DFT results

Compound	Space group	Functional	Density ρ [g/cc]	ΔE vs. competing phases [meV per atom]	E_coh per atom [eV per atom]	Fermi-level density of states [per eV per atom]
HgGeSe	Cmme, #67	r²SCAN+rVV10	8.23	94	2.58	0.15